When neutral Vac_{Mn} (12-fold site) in Mn6SnBi [P-6m2, #187] (24-atom host supercell) is calculated with DFT-LDA, the density of states within about 0.4 eV of the Fermi energy is 1.103 states/eV per atom, the near-EF spin polarization is 9.98 %, the net magnetic moment of the simulation cell (spin only) is 35.28 Bohr magnetons and the highest spin magnetic moment among all atomic sites is 3.137 Bohr magnetons.
We ran r²SCAN on GeSi4C [Imm2, #44] and found that its density of states within about 0.4 eV of the Fermi energy is 0.048 states/eV per atom.
When La2PdPt3Ga3Al3 [P3m1, #156] is calculated with GGA-PBE, the density of states within about 0.4 eV of the Fermi energy is 0.405 states/eV per atom.
When MgLaGa [P-62m, #189] is calculated with PBE+D3(BJ), the density of states within about 0.4 eV of the Fermi energy is 0.537 states/eV per atom.
We ran GGA-PBEsol on neutral Vac_{Zr} in HfZr3C4 [Pm-3m, #221] (32-atom host supercell) and found that its density of states within about 0.4 eV of the Fermi energy is 0.259 states/eV per atom.
When layered LiTiO2 [R-3m] is calculated with GGA-PBEsol, the density of states within about 0.4 eV of the Fermi energy is 0.399 states/eV per atom.
When Ti2TaVSi4 [Pmm2, #25] is calculated with GGA-PBE, the density of states within about 0.4 eV of the Fermi energy is 0.576 states/eV per atom.
When neutral Ru_{Pt} in Ru2Pt [Immm, #71] (27-atom host supercell) is calculated with GGA-PBE, the density of states within about 0.4 eV of the Fermi energy is 0.967 states/eV per atom.
We ran PBE+D3(BJ) on neutral Vac_{Se} (site 2 of 3) in TaMoSSe3 [P3m1, #156] (24-atom host supercell) (remark: doubtful) and found that its density of states within about 0.4 eV of the Fermi energy is 0.512 states/eV per atom.
We ran r²SCAN on Mn_{Fe} in cubic Laves phase HfFe2 (substituted fraction x = 1/16) and found that its density of states within about 0.4 eV of the Fermi energy is 0.467 states/eV per atom, its near-EF spin polarization is 2.35 %, its net magnetic moment of the simulation cell (spin only) is 29.29 Bohr magnetons and its highest spin magnetic moment among all atomic sites is 2.694 Bohr magnetons.
We ran GGA-PBE on In_{Pd} in SrPd2As2 [P4/mmm, #123] (dopant: In, 8.33%) and found that its density of states within about 0.4 eV of the Fermi energy is 0.364 states/eV per atom.
We ran revPBE on neutral Vac_{Si} (site 2 of 2) in NbSi2C3 [P3m1, #156] (24-atom host supercell) and found that its density of states within about 0.4 eV of the Fermi energy is 0.268 states/eV per atom.
We ran GGA-PBEsol on As substituting for Sn (next to 4 Sn) in Sn2Si [Imma] (1 in 20) and found that its density of states within about 0.4 eV of the Fermi energy is 0.153 states/eV per atom.
We ran GGA-PBEsol on C substituting for N in TiWN2 [P-6m2] (12.5% C) and found that its density of states within about 0.4 eV of the Fermi energy is 0.300 states/eV per atom.
When Ta3Nb2N5 [Amm2, #38] is calculated with LAK, the density of states within about 0.4 eV of the Fermi energy is 0.044 states/eV per atom.
We ran PBE+D3(BJ) on TaNb3S8 [P2/m] and found that its density of states within about 0.4 eV of the Fermi energy is 0.474 states/eV per atom.